Computed values

When a substitutional Mo dopant in bcc chromium (1 in 32) is calculated with PET-OMat-S (machine-learned potential), the substitution energy is 0.41 eV.

We ran PBE on C substituting for N (next to 3 Si) in Ge3Si3N8 [P-6] (1 in 16) and found that its substitution energy is 3.18 eV.

When Hf substituting for Sc in B2 ScAl [Pm-3m] (1 in 16) is calculated with PET-MAD-S 1.6 (machine-learned potential), the substitution energy is 0.47 eV.

We ran PBEsol on a substitutional Nb dopant in tantalum [Im3̄m] (1 in 32) and found that its substitution energy is -0.01 eV.